DFT results

We ran HSE06 hybrid DFT on the (Al_Si + Co_i) complex in Si (charge 0, spin 1, about C3v symmetry, nucleus: Si with 4 Si at 2.35 to 2.36 Å, 4.58 Å from the atom with the most spin, mean of 3 alike) and found that its net spin on the atom (in its Voronoi cell) is 0.007 electrons, its net s spin on the atom (in its PAW sphere) is 0.001 electrons and its net p spin on the atom (in its PAW sphere) is 0.003 electrons.

We ran PBEsol ΔSCF on r2SCAN+rVV10 geometries on an F atom (bonded to Si of the surface) of reacted MoF6 (split into F5Mo (on N) and F (on Si)) on a-Si3N4 with 4.3 NH2/nm² and 4.3 NH/nm² (surface coverage 0.86 nm⁻²) (remark: not checked against measurements; one small patch, and a learned potential made the glass; the surface is metastable, as it has a lower form; other products may be lower) and found that its core-level F 1s binding-energy shift (relative to F bonded to Mo in gaseous MoF6) is -2.91 eV.

When a Si atom (bonded to 1 O at 1.67 Å and 3 Si at 2.31 to 2.40 Å; 2.0 Å into the Si from the interface) in a stack of structural model 4 of SiO2 on (001)-oriented Si is calculated with PBEsol ΔSCF on HSE06 geometries (remark: atoms' shifts narrowly missed their lab check; one small model of the interface; the frozen core made Si's shifts 12% too large in test molecules), the core-level Si 2p binding-energy shift (relative to the mean line inside the Si) is 0.72 eV, the initial-state part of the Si 2p shift (relative to the mean line inside the Si) is 0.49 eV and the final-state (screening) part of the Si 2p shift (relative to the mean line inside the Si) is 0.23 eV.

When the reaction Ta(CH3)3Cl2* + Al* → Ta(CH3)3Cl* + AlCl* on Al-terminated Al3Ta(110) is calculated with optB88-vdW//rev-vdW-DF2 (remark: the same calculation in rev-vdW-DF2 missed its lab check; an adsorbed state has a lower form, perhaps behind a barrier; the path may rise further; only an estimate, as no saddle converged), the activation barrier from the separately adsorbed reactants is 0.09 eV.

We ran r2SCAN meta-GGA on P replacing Si at the coincidence-lattice interface between Si-terminated CoSi2(111) and N-terminated TaN(0001) in the WC structure (lowest-energy site, one solute atom per 0.86 nm², 7:12 surface unit cell match, twist angle 10.9°, TaN strain -2.2% and -2.2%) (remark: an idealized interface, with no sites tried inside the TaN; a lower structure may exist; the clean interface may be only metastable) and found that its shortest P-Co distance from the solute is 2.15 Å, its shortest P-Si distance from the solute is 2.52 Å, its Bader charge of the P solute is -0.43 e and its Voronoi volume of the P solute is 13.1 Å³.

We ran r2SCAN+rVV10 on polar orthorhombic (Pca21) HfO2 with La on 6.25% of the cation sites and compensating vacancies on 1.56% of the O sites ((111) film at 0% biaxial strain, one quasi-random Hf30La2O63 cell) (remark: not checked against measurements) and found that its mean static permittivity (at fixed strain) is 22.0, its static permittivity normal to the film (at fixed strain) is 22.2, its mean optical permittivity is 4.71, its static permittivity along the long axis a (at fixed strain) is 19.8, its static permittivity along b (at fixed strain) is 23.2 and its static permittivity along the polar axis c (at fixed strain) is 23.1.

We ran ωB97M-V//ωB97X-D3(BJ) on the gas-phase dissociative electron attachment e⁻ + RuCp → Ru⁻ + Cp (remark: not checked against measurements; an atom's spin-orbit lowering may be too small) and found that its thermochemical threshold energy at 0 K is 2.38 eV.

We ran HSE06 hybrid DFT on Ba2Bi [I4/mmm] (after r2SCAN structural relaxation) (remark: without dispersion, so weakly bound layers or chains may lie too far apart) and found that its mean Fermi velocity is 4.06 ×10⁵ m/s.

When an N atom (in C6H14N; bonded to 2 C, and to Ru of the surface) of the adsorbed product of the step SiH3(NiPr2) → SiH3* + NiPr2* on uncovered (0001) face of ruthenium (surface coverage 0.99 nm⁻²) is calculated with PBEsol ΔSCF on r2SCAN+rVV10 geometries (remark: its lab check passed, but had no case like this; the product may have lower forms), the core-level N 1s binding energy (from the Fermi level, calibrated to one measured line) is 397.42 eV.

We ran scalar-relativistic Hartree-Fock on an isolated neutral Sr–I atom pair (lowest-energy state found, classical scattering from the repulsive branch, as a function of c.m. collision energy) (remark: not checked against measurements) and found that its momentum-transfer cross section (at 100 eV) is 6.13 Å², its momentum-transfer cross section (at 300 eV) is 3.60 Å², its momentum-transfer cross section (at 1000 eV) is 1.91 Å² and its momentum-transfer cross section (at 3000 eV) is 1.00 Å².

When a H_i center in HfSiO4 [I41/amd] (charge +1, C1 symmetry, local vibrational mode: the highest of 4, mainly a stretch of O-H) is calculated with HSE06 at r2SCAN's lattice (remark: rough, as the stretch pulls hard on its neighbours), the harmonic wavenumber is 3273 cm-1.

We ran r2SCAN on HSE06 geometries on Al on Si's site next to C on Si's site in α-quartz SiO2 [P3221] (charge +1, spin 1, about C1 symmetry, nucleus: Si with 4 O at 1.60 to 1.66 Å, 1.66 Å from the atom with the most spin) and found that its net spin on the atom (in its Voronoi cell) is -0.008 electrons.

We ran HSE06 hybrid DFT on wurtzite Al0.67Sc0.33N with Ca on 2.08% of the cation sites and Si on 2.08% of the cation sites (stress-free, one quasi-random Al30Sc16SiCaN48 cell) (remark: the same calculation in r2SCAN+rVV10 missed its lab check) and found that its optical permittivity perpendicular to c is 4.75 and its optical permittivity along c is 4.97.

We ran HSE06 ΔSCF on r2SCAN geometries on a Zn atom (neighbours O at 1.91, 1.99, 2.06 and 2.18 Å; nearest metal Zn at 2.67 Å; 2.04 Å from the defect) at an O vacancy (charge +2; the missing O was bonded to 1 In, 2 Ga and 1 Zn; nearest metals Zn at 2.0 Å, In at 2.1 Å, Ga at 2.2 Å, Ga at 2.3 Å and In at 3.7 Å) in non-crystalline In–Ga–Zn oxide with [In]:[Ga]:[Zn] = 3:1:2 (remark: not checked against measurements; a learned potential made the glass; includes a lasting rearrangement of the glass; without the cell's charged background, about 0.2 eV higher per unit of positive charge) and found that its core-level Zn 2p binding-energy shift (relative to its element's mean in the defect-free film) is 0.40 eV.

We ran r2SCAN meta-GGA on a Zn atom (bonded to 4 O; 3.75 Å from the defect) at interstitial H (charge -1; as H on metal; nearest metals Ga at 1.7 Å, Zn at 1.7 Å, Zn at 3.4 Å, In at 3.6 Å and Zn at 3.6 Å) in amorphous InGaZnO4 of low density (4.75 g/cm³) (remark: not checked against measurements; a learned potential made the glass; usually not the lowest form at this charge; without the cell's charged background, about 0.2 eV higher per unit of positive charge; with the core hole its sign may differ) and found that its initial-state Zn 1s binding-energy shift (relative to its element's mean in the defect-free film) is -0.60 eV and its initial-state Zn 1s binding-energy shift (relative to the same atom without the defect) is -0.10 eV.

When chlorotrimethylsilane adsorbed on amorphous Al2O3 with 7.2 OH/nm² (1.11 nm² of surface per supercell) is calculated with rev-vdW-DF2//r2SCAN+rVV10 (remark: not checked against measurements; one patch of a glass that a learned potential made; the slab has a lower form), the molecular adsorption energy (negative if bound) is -0.66 eV.

We ran r2SCAN+rVV10 on initially bare diamond(100), with symmetric dimers (2×1), after adsorbing 11.9 F per nm² (1.01 nm² cell) (remark: r2SCAN+rVV10's magnetism here may be an artefact) and found that its mean Bader charge before the modification (surface C bonded to 1 F of the added atoms) is -0.04 e, its mean Bader charge after the modification (surface C bonded to 1 F of the added atoms) is 0.65 e, its mean length of the intact back bonds to C before the modification (surface C bonded to 1 F of the added atoms) is 1.469 Å and its mean length of the intact back bonds to C after the modification (surface C bonded to 1 F of the added atoms) is 1.564 Å.

When GaN (P63mc) with Zn on 2.78% of the Ga sites (1.2×10²¹ cm⁻³) (periodic array of neutral dopants, at the undoped r2SCAN lattice, no spin-orbit coupling) is calculated with HSE06 on r2SCAN geometries (remark: not checked against measurements; its carriers are neither clearly free nor bound), the magnetic moment per dopant is 1 μB, the magnetic moment on Zn is 0.04 μB and the magnetic moment on Zn's neighbors is 0.41 μB.

We ran DLPNO-CCSD(T)/CBS//B3LYP-D4 plus ωB97M-V/SMD solvation on the Si(NH2)2(OH)-NHSiH3 + H2O reaction in aqueous solution (Si–N cleavage, silicon nitride cluster model) (associative pathway in pure water, 3 extra explicit H2O) (remark: this method missed its lab check; the change with temperature is unreliable; ωB97M-V's Si-N barriers are far below those from measured etch rates) and found that its log10 of the Eyring rate per bond in s⁻¹ (80 °C, in pure water) is 2.1 and its log10 of the Eyring rate per bond in s⁻¹ (160 °C, in pure water) is 2.7.

When SiCl2N(CH3)2(a) → N(CH3)2(a) + SiCl2(a) on the (110) face of CsCl-prototype RuSi terminated by both Ru and Si is calculated with RPBE//rev-vdW-DF2, the activation barrier from the adsorbed reactant is 0.86 eV.

We ran RPBE//rev-vdW-DF2 on the reaction Nb(CH3)3Cl2(g) + 3 SiH3N(CH3)2(g) → NbSi2(s) + 3 CH3NCH2(g) + SiCl2(g) + 9/2 H2(g) + 3 CH4(g) (remark: this method missed its lab check, putting depositions too far uphill) and found that its electronic reaction energy is 0.43 eV, its reaction free energy with each gas at 1 bar (200 °C) is -4.31 eV, its reaction free energy with each gas at 1 bar (300 °C) is -5.19 eV and its reaction free energy with each gas at 1 bar (400 °C) is -6.06 eV.

When HCOOH adsorbed on Mo(110) precovered with 10.7 F per nm² (1.12 nm² cell) is calculated with RPBE//rev-vdW-DF2 (remark: the same calculation in rev-vdW-DF2 missed its lab check on clean surfaces; the layer rearranges into a higher form than its reference, and a lower one may exist; the layer has a lower arrangement that the search missed), the adsorption energy (negative if bound) is -0.36 eV and the change in adsorption energy from the clean surface (positive if weaker) is 0.31 eV.

We ran harmonic transition-state theory on rev-vdW-DF2 on the reaction Cu(Cp)* + H* → Cu* + CpH* on Al-terminated θ-CuAl2(001) (remark: this method missed its lab check on barriers; the saddle is only one stage's, and another may be higher; DFT didn't follow the whole path) and found that its log10 of the forward rate constant in s⁻¹ (200 °C, per site at unit coverages) is 3.9, its log10 of the forward rate constant in s⁻¹ (300 °C, per site at unit coverages) is 5.4 and its log10 of the forward rate constant in s⁻¹ (400 °C, per site at unit coverages) is 6.4.

We ran r2SCAN+rVV10 on wurtzite Al0.83Sc0.17N alloyed with Lu at 8.33% of the cation sites (fully relaxed, one Al36Sc8Lu4N48 SQS, uniform switching through the layered hexagonal (P6_3/mmc) structure) (remark: this method missed its lab check; real films switch at far lower fields) and found that its intrinsic coercive field from the path's steepest slope (forward) is 19.0 MV/cm and its intrinsic coercive field from the path's steepest slope (backward) is 18.6 MV/cm.

We ran r2SCAN with HSE06 band edges on a Mn_i center in AlN (remark: a lower state may be missing; a further charge may be stable) and found that its lowest stable charge is -1 e.

We ran r2SCAN ΔSCF on an In atom (neighbours O at 2.10, 2.25, 2.25, 2.26, 2.27 and 2.28 Å; nearest metal In at 3.19 Å) in amorphous In2O3 (defect-free, quenched sample 3) (remark: not checked against measurements; a learned potential made the glass) and found that its core-level In 3d binding-energy shift (relative to its element's mean in the defect-free film) is 0.16 eV.

When a Ga atom (neighbours O at 1.92, 1.95, 1.97, 1.99, 2.10 and 2.32 Å; nearest metal Ga at 3.13 Å) in amorphous In-Ga oxide (In:Ga = 1:5) (defect-free, quenched sample 2) is calculated with r2SCAN meta-GGA (remark: not checked against measurements; a learned potential made the glass), the initial-state Ga 1s binding-energy shift (relative to its element's mean in the defect-free film) is 0.30 eV.

When HCl adsorbed on (111)-oriented, Ni/Si-terminated NiSi after prior adsorption of 3.5 Cl atoms per nm² (slab area 1.16 × 10⁻¹⁴ cm² per cell) is calculated with r2SCAN+rVV10//rev-vdW-DF2 (remark: the same calculation in rev-vdW-DF2 missed its lab check on clean surfaces), the adsorption energy (negative if bound) is -0.28 eV and the change in adsorption energy from the clean surface (positive if weaker) is 0.01 eV.

When the (111) coherent twin boundary in BAs [F-43m] (rotation twin, +3% strain along the plane normal (tension positive), mechanical work at that constant stress taken into account) is calculated with LDA on r2SCAN geometries (remark: not checked against measurements), the fault energy is -16.3 mJ/m².

We ran ωB97X-D3(BJ) on gaseous TiF4(SMe2)⁻ (doublet, anion of: (dimethyl sulfide)tetrafluorotitanium) and found that its highest Hirshfeld spin population on one F atom is 0.04 and its Hirshfeld spin population on the dimethyl sulfide ligand is 0.01.

When the reaction O-H* + MoCl5 → O-MoCl4* + HCl at a full inhibitor layer of aniline (bound by aniline + OH* → C6H6N* + H2O; 4.2 per nm²), less one molecule per cell, on amorphous HfO2 with 6.7 OH/nm² (lateral cell area 1.19 nm², under 10 Pa of gas) is calculated with transition-state theory on optB88-vdW//r2SCAN+rVV10 (remark: not checked against measurements; its electronic state is in doubt; one patch of a glass that a learned potential made; other bonds change too; with estimated vibrations), the log10 of the net rate per site in s⁻¹, ignoring competing reactions (250 °C) is 4.1, the log10 of the net rate per site in s⁻¹, ignoring competing reactions (400 °C) is 3.7 and the log10 of the net rate per site in s⁻¹, ignoring competing reactions (550 °C) is 2.8.

We ran r2SCAN meta-GGA on the (P_Si + F_i) complex in zincblende Si0.5Ge0.5 (ordered alloy, lowest-energy configuration for each charge state) (remark: not checked against measurements) and found that its lowest principal value of the elastic dipole (positive if it expands the crystal) (charge 0) is 0.7 eV, its middle principal value of the elastic dipole (positive if it expands the crystal) (charge 0) is 3.3 eV and its highest principal value of the elastic dipole (positive if it expands the crystal) (charge 0) is 3.9 eV.